Calculated properties

N12-SX predicts that SiGe2 [C2221] has a computed VBM–CBM gap of 1.35 eV. HISS gives ordered Hg0.2Zn0.8S0.4Te0.6 [R3m] a computed minimum vertical band gap of 0.559 eV. r²SCAN predicts that ZrAuAl [P63/mmc] (-3% axial strain in the [11-20] direction) (remark: without LO-TO splitting) has a top zone-centre optical mode of 353 cm⁻¹. r²SCAN predicts that HfZrN2O [I4mm] (+0.5% axial strain in the [110] direction) has a lattice parameter along the a axis of 4.007 Å, a unit-cell edge length c of 10.92 Å, a density ρ of 5.943 g/cm³, a mean nearest-neighbour (NN) spacing of 2.023 Å, a shortest center-to-vertex distance in the Hf coordination polyhedron of 1.936 Å and a distance from hafnium to the furthest atom in its first coordination sphere of 2.141 Å. HSE gives La2InSi [P4/mmm] a computed VBM–CBM gap of 0.00 eV. HSE gives LaYSn2 [Amm2] a computed VBM–CBM gap of 0.00 eV. r²SCAN gives RhPdZnAl [P4mm] (-1.5% axial strain in the [110] direction) (remark: without LO-TO splitting) a top zone-centre optical mode of 335 cm⁻¹. DFT-LDA gives MgNiO2 [P4/mmm] (remark: doubtful) an E_form of -2.03 eV per atom. r²SCAN gives Na2PdPtP2S8 [Fmmm] a density ρ of 3.315 g/cm³, a mean nearest-neighbour (NN) spacing of 2.245 Å, a lattice parameter along the a axis of 10.35 Å, a unit cell dimension b of 10.39 Å, a unit-cell edge length c of 12.40 Å and a Pd–neighbour distance averaged over the 4 closest atoms of 2.342 Å. DFT-LDA gives HfIrAg2 [P4/mmm] a mean density of states in a window of roughly ±0.2 eV centred on E_F of 0.775 states/eV per atom and an avg. Fermi velocity v_F of 3.510 10⁵ m/s. GGA-PBEsol predicts that TiMoNi2Zn2 [P-3m1] has a bulk modulus of 185 GPa. HISS gives Cu2GeO2 [C2/c] a mean atomic volume of 13.2 Å3/atom. DFT-LDA gives Pd2InF8 [C2/m] a mean density of states in a window of roughly ±0.4 eV centred on E_F of 0.241 states/eV per atom. HSE predicts that ordered Ti2Mo0.5W0.5Al3 [C2/m] has an E_form of -0.35 eV per atom. HSE gives VMn2 [I4/mmm] a mean atomic volume of 11.2 Å3/atom. r²SCAN gives CsKS [P42/mmc] a mean atomic volume of 40.4 Å3/atom. GGA-PBEsol gives In3AlN3Sb [Pmm2] an E_form of 0.03 eV per atom. AM05 gives Ca9Te2Se [C2/m] a mean density of states in a window of roughly ±0.4 eV centred on E_F of 0.815 states/eV per atom. evGW0@r²SCAN gives Li4HgP2 [R-3m] a computed VBM–CBM gap of 1.41 eV. HSE predicts that ordered In1.5Ga0.5NAs [Cm] (biaxial ε_∥ = -1%, (010) plane) has a total energy per atom referenced to zero strain of 2.239 meV atom⁻¹ and a mean in-plane stress σ_∥ (positive = tensile) of -1.869 GPa. WC gives ScTiCo4Al2 [P4/mmm] a computed VBM–CBM gap of 0.00 eV. GGA-PBEsol predicts that GaBNAs [Pmc21] has an elastic Debye temperature θ_D of 502.8 K. r²SCAN+D3(BJ)-ATM gives MgGeO3 [R32] (remark: doubtful) a hole effective mass (harmonic mean over directions) of 2.585 m_e. r²SCAN+rVV10 predicts that SrIn2I4 [C2/m] (-0.8% biaxial strain in the (010) plane) has a distance from iodine to the furthest atom in its first coordination sphere of 3.645 Å and a (010) out-of-plane strain of 0.691 %. GGA-PBEsol predicts that A15 Mo3Pt [Pm-3n] (remark: doubtful) has a λ of 1.268 and an electron mean free path λ (300 K) of 1.450 nm. GGA-PBEsol gives Ca3AgSn2 [P4/mmm] a mean density of states in a window of roughly ±0.2 eV centred on E_F of 0.479 states/eV per atom, a polarization-averaged intraband plasma energy of 5.142 eV, a basal-plane Drude plasma energy ħω_p of 5.895 eV, a ħω_p,c of 3.136 eV, an orientation-averaged ρλ product of 15.62 10⁻¹⁶ Ω m² and a bulk resistivity × MFP, basal plane of 12.44 10⁻¹⁶ Ω m². PET-OMat-S (machine-learned potential) predicts that Rb2CaThO4 [P2/m] (biaxial ε_∥ = +3.6%, (010) plane) has a mean atomic volume of 20.0 Å3/atom. HSE gives AgAcPb2Se4 [I4/mmm] a computed VBM–CBM gap of 1.12 eV. PET-OMAD-S (machine-learned potential) gives TiVInC [P-6m2] a second-order elastic constant C44 of 89.98 GPa, a Hill-averaged Poisson ratio of 0.234, an aggregate compressional wave velocity V_P of 6.107 km/s, a transverse sound velocity v_t of the polycrystalline aggregate of 3.599 km/s and an elastic Debye temperature θ_D of 495.5 K. HSEsol gives SrCuP [P63/mmc] a frequency of the lowest Γ-point optical mode (negative values denote imaginary frequencies) of 101.3 cm⁻¹. rVV10 predicts that HfMoS4 [R3m] has a frequency of the lowest Γ-point optical mode (negative values denote imaginary frequencies) of 25.12 cm⁻¹. PET-OMat-S (machine-learned potential) gives ordered Sr0.5Ca0.5Au [Amm2] a bulk modulus of 41 GPa.